1. decomposition of adsorbed CH2C(C)C(C)CHCHC to adsorbed CH2C(C)CCHCHC and adsorbed atomic carbon on the Ru(0001) surface: harmonic transition-state theory on r²SCAN+rVV10//rev-vdW-DF2 (remark: the same calculation in rev-vdW-DF2 missed its lab check on barriers) log10 of the forward rate constant in s⁻¹ at 200 °C -0.7, log10 of the forward rate constant in s⁻¹ at 300 °C 1.7, log10 of the forward rate constant in s⁻¹ at 400 °C 3.4, log10 kb (s⁻¹ per site, unit coverages) at 300 °C 2.6
2. elementary step C2* → 2C* on the (110) facet of Mo: harmonic transition-state theory on optB88-vdW//rev-vdW-DF2 (remark: the same calculation in rev-vdW-DF2 missed its lab check on barriers) log10 of the forward rate constant in s⁻¹ at 200 °C -5.2, log10 of the forward rate constant in s⁻¹ at 300 °C -1.9, log10 of the forward rate constant in s⁻¹ at 400 °C 0.4, log10 kb (s⁻¹ per site, unit coverages) at 300 °C -0.6